Simulation summary

We ran HSE06 on the La-Au-Cd compound LaAu2Cd2 (Fmmm, orthorhombic) and found that its mean atomic volume is 23.7 Å^3/atom.
We ran r2SCAN+D3(BJ)-ATM on Ag2ZrTeO6 (R3, rhombohedral) and found that its mean atomic volume is 13.8 Å^3/atom.
When Zn3InAlS6 (zinc indium aluminum sulfide) (R3m, rhombohedral) (using the Zn3GaAlS6 cell parameters) is calculated with r2SCAN+D3(BJ), the calculated min. direct gap is 0.512 eV.
We ran r2SCAN+D3(BJ) on AcAgOSe (P4/nmm, tetragonal) and found that its formation enthalpy is -2.24 eV atom⁻¹.